{"formula": "h-BN", "sg": "P63/mmc", "case": "Be on B's site next to Be on B's site, at the measured lattice, charge 0, spin 1, about C1 symmetry, nucleus: B with 3 N at 1.42 to 1.44 Å, 1.42 Å from the atom with the most spin", "xc": "DD-PBE0 on HSE06 geometries", "¹¹B isotropic HFCC [MHz]": -11.4, "dipolar hyperfine coupling T of ¹¹B (A∥ = a_iso + 2T) [MHz]": 1.92, "boron-11 quadrupole coupling constant (QCC) [MHz]": 3.91, "spin-up minus spin-down electron count in the atom's Voronoi cell [electrons]": 0.009}